DFT results

When a •N≡Si2Ga dangling bond with an added H, near the interface of Si₃N₄ on polar-face Al₀.₂₅Ga₀.₇₅N (amorphous Si₃N₄ on Al₀.₂₅Ga₀.₇₅N(0001) (metal polarity), interface 1, 1.3 Å into the Si₃N₄) is calculated with HISS (remark: one site in one model; shallow levels aren't counted; a lower structure may be missing; a form with H as a separate proton is probably lower), the stable charge across the gap of Al0.25Ga0.75N is 0.00 e.